First-principles data

crystal  space group  case  theory  remark  result
MgAl2O4  R3m  -1.5% biaxial strain in the (0001) plane, other dimensions held  LAK  -  directional harmonic mean hole mass ⟨1/mh*⟩⁻¹ 1.728 m_0; E(ε) − E(0) 7.565 meV per atom; average in-plane stress (tensile positive) -8.293 GPa
ordered CdTe0.25S0.75  #215  +1.6% uniaxial strain along [111]  PBE+D3(BJ)  -  directional harmonic mean hole mass ⟨1/mh*⟩⁻¹ 0.233 m_0
ordered Hf0.5Ti0.5O2  #4  -  LDA  doubtful  directional harmonic mean hole mass ⟨1/mh*⟩⁻¹ 3.101 m_0
GeSiN2O  Cc  +3% biaxial strain in the (001) plane, other dimensions held  LDA  -  directional harmonic mean hole mass ⟨1/mh*⟩⁻¹ 2.335 m_0
ordered AlSb0.75As0.25  #215  -  mBJ  -  directional harmonic mean hole mass ⟨1/mh*⟩⁻¹ 0.242 m_0
ordered Sb2S1.5Se1.5  #6  +0.5% uniaxial strain along [010]  LDA  -  directional harmonic mean hole mass ⟨1/mh*⟩⁻¹ 0.934 m_0
B2PN  -  ultrathin sheet, +1.6% uniaxial strain along a shortest lattice vector, other dimensions held  LAK  -  directional harmonic mean hole mass ⟨1/mh*⟩⁻¹ 0.306 m_0
cubic strontium titanate  -  -  mBJ  doubtful  directional harmonic mean hole mass ⟨1/mh*⟩⁻¹ 1.264 m_0
ordered In0.5Al0.5Sb  #8  +1.5% biaxial strain in the (010) plane, other dimensions held  optB88-vdW  doubtful: the gap is so narrow that the bands may be inverted  directional harmonic mean hole mass ⟨1/mh*⟩⁻¹ 0.058 m_0
PbCd2S2Se  P3m1  -  PBEsol  doubtful  directional harmonic mean hole mass ⟨1/mh*⟩⁻¹ 1.200 m_0
GeSi9  I-4  on the lattice of SnSi9  GFN1-xTB (tight binding)  -  directional harmonic mean hole mass ⟨1/mh*⟩⁻¹ 0.280 m_0
CdSeMoO6  -  ultrathin sheet, -1.5% biaxial strain in its plane  r2SCAN  doubtful  directional harmonic mean hole mass ⟨1/mh*⟩⁻¹ 2.633 m_0
MgLaScO4  #107  -  PBE  -  directional harmonic mean hole mass ⟨1/mh*⟩⁻¹ 2.356 m_0
Sr2CrMoO8  #119  -  PBE  doubtful  directional harmonic mean hole mass ⟨1/mh*⟩⁻¹ 7.491 m_0
ordered Sc0.75Ga0.25N  #12  -  r2SCAN  -  directional harmonic mean hole mass ⟨1/mh*⟩⁻¹ 0.489 m_0
zinc-blende germanium carbide  -  -  GLLB-SC  -  directional harmonic mean hole mass ⟨1/mh*⟩⁻¹ 0.342 m_0